[HSE06] alpha-As2Te3 (C2/m), Re on As's site, on the 4i site with 6 Te neighbours at a mean 2.87 Å (remark: this charge state isn't settled): distance from the Re atom to its nearest neighbour, As (charge -2) = 2.42 Å, displacement of the Re atom from the lattice site (charge -2) = 0.60 Å
[DD-RSH-CAM] CuAu-ordered GaAlAs2 (P-4m2), Re_{Ga}, ordered alloy: distance from the Re atom to its nearest neighbour, As (charge -1) = 2.39 Å, displacement of the Re atom from the lattice site (charge -1) = 0.03 Å
[DD-RSH-CAM] InAl3As4 (P-43m), Re on Al's site, an ordered alloy: distance from the Re atom to its nearest neighbour, As (charge -1) = 2.55 Å, displacement of the Re atom from the lattice site (charge -1) = 0.00 Å